DFT results

amorphous In-Ga mixed oxide with a molar In-to-Ga ratio of 3:1, O atom (neighbours Ga at 1.87 Å (which has 4 O), In at 2.19 Å (6 O), In at 2.33 Å (6 O), In at 2.46 Å (7 O)), non-defective cell, melt-quench realization 7 by r2SCAN (remark: not checked against measurements; a learned potential made the glass) → O 1s binding energy shift without final-state effects, relative to the O average in the defect-free film 0.10 eV
amorphous In-Ga-Zn oxide (In:Ga:Zn = 10:1:1), O atom (bonded to 4 In; 2.47 Å from the defect) at an O vacancy (charge +2; the missing O was bonded to 4 In; nearest metals In at 2.1 Å, In at 2.2 Å, In at 2.5 Å, In at 2.7 Å and In at 3.0 Å) by r2SCAN (remark: not checked against measurements; a learned potential made the glass; includes a lasting rearrangement of the glass; without the cell's charged background, about 0.2 eV higher per unit of positive charge; with the core hole its sign may differ) → O 1s binding energy shift without final-state effects, relative to the O average in the defect-free film 0.47 eV, initial-state O 1s core-level binding energy shift relative to the same atom in the defect-free structure 0.24 eV
amorphous In-Zn mixed oxide with a molar In-to-Zn ratio of 1:3, O vacancy (charge 0) by r2SCAN (remark: not checked against measurements; a learned potential made the glass; with the core hole its sign may differ; most sites may ionize in a larger cell; some sites aren't minima in HSE06; some sites include a lasting rearrangement of the glass) → initial-state O 1s ⟨E_B(with defect) − E_B(without defect)⟩ over the same O atoms within 4 Å of the defect (average of 27 sites) 0.03 eV, initial-state O 1s core-electron binding energy shift (ΔCEBE) from the same atoms in the defect-free host, averaged over O within 4 Å of the defect, minimum of 27 sites sampled -0.13 eV, highest of 27 per-site averages of the initial-state O 1s XPS binding energy shift for oxygen within 4 Å of the defect, with respect to the same atoms in its absence 0.15 eV, 1σ scatter of initial-state O 1s core-level binding-energy shifts over 27 sites, each averaged over the O within 4 Å of the defect, with respect to the same atoms in the defect-free structure 0.06 eV
amorphous In-Ga-Zn-O (In:Ga:Zn = 4:1:1), O atom (bonded to 3 In; 3.92 Å from the defect) at an O vacancy holding one H (charge +1; as H on metal; the missing O was bonded to 4 In; nearest metals In at 2.1 Å, In at 2.3 Å, In at 2.5 Å, In at 2.6 Å and Ga at 3.3 Å) by r2SCAN (remark: not checked against measurements; a learned potential made the glass; without the cell's charged background, about 0.2 eV higher per unit of positive charge; with the core hole its sign may differ) → O 1s binding energy shift without final-state effects, relative to the O average in the defect-free film -0.15 eV, initial-state O 1s core-level binding energy shift relative to the same atom in the defect-free structure 0.14 eV